Simulation summary

We ran MACE-MPA-0 (machine-learned potential) on rock salt EuO (ε_[111] = -1%, uniaxial) and found that its energy relative to the unstrained cell is 0.765 meV/atom and its uniaxial stress, positive in tension is -1.490 GPa.
When ScInSe3 (scandium indium selenide) (#119) (-1.5% (001) biaxial strain) is calculated with GGA-PBEsol, the energy relative to the unstrained cell is 4.188 meV/atom and the mean in-plane stress, positive in tension is -1.749 GPa.
When AlBN2 (#160) (ε_[0001] = +1%, uniaxial) is calculated with GGA-PBEsol, the energy relative to the unstrained cell is 1.560 meV/atom and the uniaxial stress, positive in tension is 6.314 GPa.
We ran r²SCAN on an ultrathin sheet of Ti2Se3S (biaxial strain ε_∥ = +4.5%) and found that its energy relative to the unstrained cell is 43.28 meV/atom and its mean in-plane stress, positive in tension is 4.335 N/m.
When Cs2ScTlCl6 (cesium scandium thallium chloride) (#225) (-0.8% (001) biaxial strain) is calculated with MACE-MPA-0 (machine-learned potential), the energy relative to the unstrained cell is 0.695 meV/atom and the mean in-plane stress, positive in tension is -0.402 GPa.
We ran PET-OMat-S (machine-learned potential) on Pb2STe (#12) (ε_[001] = -1.5%, uniaxial) and found that its energy relative to the unstrained cell is 0.916 meV/atom and its uniaxial stress, positive in tension is -0.627 GPa.
When the Hg-Zn-Al compound HgZnAl6 (#123) (+2.4% (110) biaxial strain) is calculated with r²SCAN (remark: doubtful), the energy relative to the unstrained cell is 6.498 meV/atom.
When kesterite Cu2ZnSnS4 (shear strain of +1.12% between the [100] and [001] directions) is calculated with GGA-PBE, the energy relative to the unstrained cell is 0.329 meV/atom and the shear stress is 0.465 GPa.
We ran DFT-LDA on ZrCl3 (zirconium chloride) (#193) (-2.4% (10-10) biaxial strain) and found that its energy relative to the unstrained cell is 6.502 meV/atom and its mean in-plane stress, positive in tension is -2.098 GPa.
When MnTe (manganese telluride) (#194) (+2% (11-20) biaxial strain) is calculated with MACE-MPA-0 (machine-learned potential), the energy relative to the unstrained cell is 2.977 meV/atom and the mean in-plane stress, positive in tension is 1.002 GPa.
We ran non-SCC DFTB (tight binding) on C (#227) (ε_[001] = +4.5%, uniaxial) and found that its energy relative to the unstrained cell is 36.93 meV/atom and its uniaxial stress, positive in tension is 45.76 GPa.
When Ge4SSe3 (#6) (uniaxially strained by +1% along [001], zero transverse strain) is calculated with DFT-LDA, the energy relative to the unstrained cell is 0.502 meV/atom and the uniaxial stress, positive in tension is 0.745 GPa.
When InGaSSe (#156) (-1.2% (0001) biaxial strain) is calculated with PBE+D3(BJ), the energy relative to the unstrained cell is 2.283 meV/atom and the mean in-plane stress, positive in tension is -1.212 GPa.
When Ta2O5 (tantalum oxide) (#25) (ε_[010] = -1.6%, uniaxial) is calculated with PET-OMat-S+D3(BJ) (machine-learned potential), the energy relative to the unstrained cell is 2.343 meV/atom and the uniaxial stress, positive in tension is -3.790 GPa.
We ran GGA-PBEsol on Si2As3PO14 (P1) (+2% biaxial strain in the (001) plane, other dimensions held) (remark: doubtful) and found that its energy relative to the unstrained cell is 8.172 meV/atom.
We ran GGA-PBEsol on KLaHfTiO6 (#25) (+1.2% (100) biaxial strain) and found that its energy relative to the unstrained cell is 3.141 meV/atom and its mean in-plane stress, positive in tension is 3.437 GPa.
When MgCd3S4 (magnesium cadmium sulfide) (#38) (uniaxially strained by -4.5% along [001], zero transverse strain) is calculated with DFT-LDA, the energy relative to the unstrained cell is 12.57 meV/atom and the uniaxial stress, positive in tension is -3.907 GPa.
We ran GGA-PBE on Sc2SeTe2 (#187) (+2% (0001) biaxial strain) and found that its energy relative to the unstrained cell is 9.994 meV/atom and its mean in-plane stress, positive in tension is 2.455 GPa.
When SnWO5 (tin tungsten oxide) (#31) (-4.5% (010) biaxial strain) is calculated with GGA-PBEsol, the energy relative to the unstrained cell is 79.36 meV/atom and the mean in-plane stress, positive in tension is -20.82 GPa.
When WS3 (tungsten sulfide) (#74) (-1% (010) biaxial strain) is calculated with PET-OMat-S (machine-learned potential), the energy relative to the unstrained cell is 2.455 meV/atom and the mean in-plane stress, positive in tension is -2.002 GPa.
We ran MACE-MPA-0 (machine-learned potential) on an ultrathin sheet of VBr3 (vanadium bromide) (biaxial strain ε_∥ = +1.5%) and found that its energy relative to the unstrained cell is 2.142 meV/atom and its mean in-plane stress, positive in tension is 0.469 N/m.
When chalcopyrite AgAlSe2 (I-42d) (-4.5% biaxial strain in the (100) plane, other dimensions held) is calculated with PET-OMAD-S+D3(BJ) (machine-learned potential), the energy relative to the unstrained cell is 44.06 meV/atom and the mean in-plane stress, positive in tension is -7.451 GPa.
When Mg3Cd3Zn2O8 (magnesium cadmium zinc oxide) (#25) (+3% (001) biaxial strain) is calculated with r²SCAN, the energy relative to the unstrained cell is 15.85 meV/atom and the mean in-plane stress, positive in tension is 7.754 GPa.
We ran PET-OMat-S (machine-learned potential) on AlB3N3P (#8) (uniaxially strained by -1.5% along [001], zero transverse strain) and found that its energy relative to the unstrained cell is 9.299 meV/atom and its uniaxial stress, positive in tension is 1.681 GPa.
We ran PET-OMat-S (machine-learned potential) on Rb4NCl (#12) (-2.4% (001) biaxial strain) (remark: doubtful: it relaxed to a cell whose proportions differ from the given one's by over 8%) and found that its energy relative to the unstrained cell is 1.060 meV/atom and its mean in-plane stress, positive in tension is -0.130 GPa.
When TiSnS4 (P-3m1) (+0.8% biaxial strain in the (0001) plane) is calculated with DFT-LDA, the energy relative to the unstrained cell is 1.322 meV/atom and the mean in-plane stress, positive in tension is 1.324 GPa.
When TaW3GeSi7 (Cm) (+4.5% uniaxial strain along [010], other dimensions held) is calculated with GGA-PBE, the energy relative to the unstrained cell is 27.53 meV/atom and the uniaxial stress, positive in tension is 13.55 GPa.
We ran PET-OMat-S (machine-learned potential) on CaAgCoAs2 (I-4m2) (-2.25% biaxial strain in the (110) plane) (remark: not the ground state) and found that its energy relative to the unstrained cell is 4.860 meV/atom and its mean in-plane stress, positive in tension is -1.745 GPa.
We ran GFN1-xTB (tight binding) on SiSn (#186) (ε_[1-100] = +2%, uniaxial) and found that its energy relative to the unstrained cell is 2.027 meV/atom and its uniaxial stress, positive in tension is 1.232 GPa.
When In2PAs (#115) (ε_[001] = +2%, uniaxial) is calculated with SevenNet-l3i5+D3(BJ) (machine-learned potential), the energy relative to the unstrained cell is 2.012 meV/atom and the uniaxial stress, positive in tension is 1.195 GPa.
We ran GGA-PBEsol on TiWAs2 (titanium tungsten arsenide) (#44) (+1% (010) biaxial strain) and found that its energy relative to the unstrained cell is 2.199 meV/atom and its mean in-plane stress, positive in tension is 2.430 GPa.
When Ga2Al2P3As (Amm2) (-1.2% uniaxial strain along [010]) is calculated with GGA-PBE, the energy relative to the unstrained cell is 1.254 meV/atom and the uniaxial stress, positive in tension is -1.507 GPa.